DFT results

| compound | theory | result |
|---|---|---|
| gaseous HfCl3(OEt) | PBE0-D3(BJ) | Hf-Cl distance (centre to ligand) 2.327 Å; Hf-O distance (centre to ligand) 1.858 Å; intrinsic atomic orbital charge on the central Hf 1.32 e; Bader charge on the central Hf 2.49 e |
| gaseous HfCl(NMe2)3 | PBE0-D3(BJ) | Hf-Cl distance (centre to ligand) 2.390 Å; Hf-N distance (centre to ligand) 2.010 Å; intrinsic atomic orbital charge on the central Hf 1.31 e; Bader charge on the central Hf 2.42 e |